First-principles data

formula & space group & system & method & result \\
\hline
InSb$_2$Se$_3$ & P-3m1, No. 164 & lead replacing antimony (3-fold site), substitution level 1/12 & rVV10 & substitutional energy 0.43 eV \\
ordered TiW$_{0.5}$Mo$_{0.5}$C$_2$ & C2/m, No. 12 & (010)-oriented surface, 4.6-Å-thick slab & r²SCAN & DOS near E$_F$ (about ±0.2 eV) 0.406 states/eV per atom \\
Ba$_2$SeH$_2$ & I4/mmm, No. 139 & - & HSE & single-crystal elastic constant C44 12.24 GPa; ν (Hill average) 0.291; longitudinal sound velocity v$_l$ (polycrystalline) 3.474 km/s; S-wave velocity of the polycrystalline material 1.887 km/s; elastic-constant Debye temperature T$_D$ 216.7 K \\
Ta3W2N5 & P-6m2 & neutral Ta vacancy (site 1 of 2), 40-atom cell & OFR2 & DOS near E$_F$ (about ±0.4 eV) 0.319 states/eV per atom \\